Simulation summary

We ran hybrid DFT (HSE06) on In₂Al₂As₃Sb in R3m, #160 (lattice fixed to that of In₂Al₂P₃Sb) and found that its calculated bandgap energy is 0.50 eV.
When Cd₃GeO₄ in P1, #1 is calculated with HLE17, the calculated bandgap energy is 1.92 eV.
When Pb₃WO₆ in Fm3̄m, #225 (at 3 GPa) is calculated with DFT (r2SCAN), the calculated bandgap energy is 0.39 eV.
When Cs2AgBiBr6 in Fm-3m (-1.2% biaxial strain in the (001) plane) is calculated with SCAN, the calculated bandgap energy is 1.35 eV. Experimentally, unstrained Cs2AgBiBr6 (Fm-3m) has a band gap of 2.3 eV (indirect).
We ran hybrid DFT (HSE06) on Hg₃Sn₃S₂Te₄ in P4mm, #99 (lattice fixed to that of Pb₃Sn₃S₂Te₄) and found that its calculated bandgap energy is 0.00 eV.
When HgZn₄S₂Te₃ in Cm, #8 (-1.5% biaxial strain parallel to (001)) is calculated with DFT (r2SCAN), the calculated bandgap energy is 1.00 eV.
We ran hybrid DFT (HSE06) on Sn₂PtSe₆ in C2/m, #12 (-1% biaxial strain parallel to (001)) and found that its calculated bandgap energy is 1.08 eV.
We ran r2SCAN+D3(BJ) on TaNb3B4 in Pm-3m and found that its calculated bandgap energy is 0.00 eV.
When Cd2ZnS2Te in P3m1 (-0.75% uniaxial strain along [1-100]) is calculated with HSE12s, the calculated bandgap energy is 0.52 eV.
We ran DFT (r2SCAN) on Co₂Pt in Cmcm, #63 (90° spiral spin structure) and found that its calculated bandgap energy is 0.00 eV.
When SrCaNI in P63mc is calculated with hybrid DFT (HSE06), the calculated bandgap energy is 3.09 eV.
When BaLaCuS₂Se in Cmcm, #63 (+3% biaxial strain parallel to (100)) is calculated with r2SCANh, the calculated bandgap energy is 1.97 eV.